{"compound": "CrFe₂Zn", "space_group": "Cmmm", "method": "r2SCAN meta-GGA", "colour CIELAB (L*)": 80, "colour CIELAB (a*)": -1, "colour CIELAB (b*)": 1, "colour CIELAB (C*)": 2}